Calculated properties

## amorphous oxide of In and Ga in the atomic ratio 2:1, O atom (bonded to 1 In and 2 Ga at 1.86 to 2.22 Å), no defects, quench #8
r2SCAN meta-GGA results
remark: such values missed their lab check; a learned potential made the glass
electric quadrupole coupling constant C_Q of the O-17 nucleus: 4.91 MHz
EFG tensor asymmetry: 0.49

## amorphous oxide of Ga and Zn in the atomic ratio 5:1, O atom (bonded to 1 Ga and 2 Zn at 1.82 to 2.01 Å), no defects, quench #6
HSE06 on r2SCAN geometries results
remark: such values missed their lab check; a learned potential made the glass
electric quadrupole coupling constant C_Q of the O-17 nucleus: 5.60 MHz

## amorphous In-Ga-Zn oxide (In:Ga:Zn = 3:2:1), O atom (bonded to 2 In and 2 Zn; 3.80 Å from the defect) at an O vacancy (charge 0; the missing O was bonded to 1 In, 1 Ga and 1 Zn; nearest metals In at 1.8 Å, Ga at 2.5 Å, Zn at 2.6 Å, Zn at 2.7 Å and In at 3.3 Å)
r2SCAN meta-GGA results
remark: such values missed their lab check; a learned potential made the glass; it may ionize in a larger cell
electric quadrupole coupling constant C_Q of the O-17 nucleus: -3.02 MHz
EFG tensor asymmetry: 0.30

## In-Ga-Zn oxide (amorphous, 2:3:1 metal atomic ratio), O atom (bonded to 2 In and 1 Ga; 3.65 Å from the defect) at an O vacancy (charge 0; the missing O was bonded to 1 In and 2 Ga; nearest metals In at 1.6 Å, Ga at 1.8 Å, Ga at 2.1 Å, In at 2.9 Å and In at 3.6 Å)
r2SCAN meta-GGA results
remark: such values missed their lab check; a learned potential made the glass
electric quadrupole coupling constant C_Q of the O-17 nucleus: 3.94 MHz
EFG tensor asymmetry: 0.54

## amorphous oxide of Ga and Zn in the atomic ratio 1:2, O atom (bonded to 2 Ga and 1 Zn at 1.82 to 2.00 Å), no defects, quench #5
r2SCAN meta-GGA results
remark: such values missed their lab check; a learned potential made the glass
electric quadrupole coupling constant C_Q of the O-17 nucleus: 5.46 MHz
EFG tensor asymmetry: 0.38

## amorphous Ga2O3, O atom (bonded to 3 Ga; 3.09 Å from the defect) at an O vacancy (charge +2; the missing O was bonded to 3 Ga; nearest metals Ga at 2.4 Å, Ga at 2.5 Å, Ga at 2.7 Å, Ga at 3.1 Å and Ga at 3.7 Å)
HSE06 on r2SCAN geometries results
remark: such values missed their lab check; a learned potential made the glass; includes a lasting rearrangement of the glass
electric quadrupole coupling constant C_Q of the O-17 nucleus: 6.73 MHz

## In-Ga-Zn oxide (amorphous, 1:4:1 metal atomic ratio), O atom (bonded to 3 Ga; 3.08 Å from the defect) at an O vacancy (charge 0; the missing O was bonded to 3 Ga; nearest metals Ga at 1.5 Å, Ga at 1.7 Å, Ga at 2.5 Å, Ga at 3.3 Å and Ga at 3.5 Å)
LAK on r2SCAN geometries results
remark: such values missed their lab check; a learned potential made the glass
electric quadrupole coupling constant C_Q of the O-17 nucleus: 3.99 MHz

## amorphous oxide of In and Zn in the atomic ratio 1:2, O atom (bonded to 1 In and 3 Zn; 3.25 Å from the defect) at interstitial H (charge +1; as a hydroxyl; nearest metals Zn at 2.3 Å, Zn at 2.4 Å, Zn at 2.6 Å, Zn at 2.6 Å and Zn at 2.6 Å)
r2SCAN meta-GGA results
remark: such values missed their lab check; a learned potential made the glass; the sign means little, as η is near 1
electric quadrupole coupling constant C_Q of the O-17 nucleus: 1.32 MHz
EFG tensor asymmetry: 0.98

## amorphous oxide of Ga and Zn in the atomic ratio 1:5, O atom (bonded to 2 Ga and 2 Zn; to 2 Ga and 1 Zn without the defect; 3.68 Å from the defect) at an O vacancy holding one H (charge -1; as H on metal; the missing O was bonded to 1 Ga and 3 Zn; nearest metals Ga at 1.6 Å, Zn at 1.8 Å, Zn at 2.1 Å, Zn at 2.7 Å and Ga at 3.2 Å)
HSE06 on r2SCAN geometries results
remark: such values missed their lab check; a learned potential made the glass; metals trap two of the electrons, and in HSE06 such forms are almost never as stable as charge +1
electric quadrupole coupling constant C_Q of the O-17 nucleus: -4.04 MHz

## In-Ga-Zn oxide (amorphous, 2:1:2 metal atomic ratio), O atom (bonded to 3 In and 1 Ga; 3.80 Å from the defect) at an O vacancy (charge 0; the missing O was bonded to 2 In and 1 Ga; nearest metals In at 1.5 Å, In at 2.0 Å, Ga at 2.1 Å, Ga at 3.2 Å and Zn at 3.4 Å)
LAK on r2SCAN geometries results
remark: such values missed their lab check; a learned potential made the glass
electric quadrupole coupling constant C_Q of the O-17 nucleus: 1.37 MHz

## In-Ga-Zn oxide (amorphous, 1:2:1 metal atomic ratio), O atom (bonded to 2 In and 2 Zn at 1.90 to 2.22 Å), no defects, quench #5
HSE06 on r2SCAN geometries results
remark: such values missed their lab check; a learned potential made the glass; the sign means little, as η is near 1
electric quadrupole coupling constant C_Q of the O-17 nucleus: -1.36 MHz

## amorphous oxide of Ga and Zn in the atomic ratio 1:1, O atom (bonded to 2 Ga and 2 Zn; 2.51 Å from the defect) at interstitial H (charge -1; as H on metal; nearest metals Zn at 1.7 Å, Ga at 1.8 Å, Zn at 2.6 Å, Ga at 2.7 Å and Zn at 2.7 Å)
r2SCAN meta-GGA results
remark: such values missed their lab check; a learned potential made the glass; usually not the lowest form at this charge
electric quadrupole coupling constant C_Q of the O-17 nucleus: 3.21 MHz
EFG tensor asymmetry: 0.62

## amorphous oxide of In and Zn in the atomic ratio 2:1, O atom (bonded to 3 In; 3.04 Å from the defect) at an O vacancy holding one H (charge +1; as H on metal; the missing O was bonded to 3 In; nearest metals In at 2.0 Å, In at 2.3 Å, In at 3.4 Å, In at 3.6 Å and In at 3.8 Å)
HSE06 on r2SCAN geometries results
remark: such values missed their lab check; a learned potential made the glass
electric quadrupole coupling constant C_Q of the O-17 nucleus: 5.77 MHz

## amorphous In-Ga-Zn oxide (In:Ga:Zn = 10:1:1), O atom (bonded to 4 In; 3.74 Å from the defect) at an O vacancy holding one H (charge +1; as H on metal; the missing O was bonded to 1 In, 1 Ga and 1 Zn; nearest metals Ga at 1.8 Å, Zn at 2.0 Å, In at 2.2 Å, In at 3.3 Å and In at 3.7 Å)
LAK on r2SCAN geometries results
remark: such values missed their lab check; a learned potential made the glass; the structure isn't a minimum in HSE06
electric quadrupole coupling constant C_Q of the O-17 nucleus: 2.35 MHz

## amorphous oxide of Ga and Zn in the atomic ratio 2:1, O atom (bonded to 2 Ga and 1 Zn at 1.83 to 1.95 Å) (the higher in coupling of 2 such), no defects, quench #5
r2SCAN meta-GGA results
remark: such values missed their lab check; a learned potential made the glass
electric quadrupole coupling constant C_Q of the O-17 nucleus: 5.41 MHz
EFG tensor asymmetry: 0.64

## amorphous oxide of In and Ga in the atomic ratio 1:5, O atom (bonded to 1 In and 2 Ga at 1.83 to 2.18 Å) (the higher in coupling of 2 such), no defects, quench #6
HSE06 on r2SCAN geometries results
remark: such values missed their lab check; a learned potential made the glass
electric quadrupole coupling constant C_Q of the O-17 nucleus: 5.71 MHz